DFT results

interstitial oxygen near the interface between amorphous ZrO2 and the underlying amorphous Al2O3, in a-ZrO2, 4.4 Å from interface 2, nearest neighbours 2 O + 1 Zr (q = +2) and 3 Zr (q = -2)
functional: HSE06
remark: one site in one model; this method missed its lab check; includes rebonding
ε_vert(+1→0) − E_VBM(a-ZrO2): 3.26 eV
relaxation energy after the vertical transition from charge +1 to 0: 1.90 eV
offset ΔQ of the potential energy minima in the configuration coordinate diagram, +1/0: 15.5 amu^½ Å